DFT results

TaW2Mo in Fm-3m, (110) surface, 9.0 Å film / r²SCAN+SOC / electron work function: 4.72 eV
trigonal Ga7AlN5As3 in P3m1, No. 156, In_{Ga} (next to 1 N), substituted fraction x = 1/14 / r2SCAN / D(E) averaged from about 0.4 eV below to about 0.4 eV above E_F: 0.080 states/eV per atom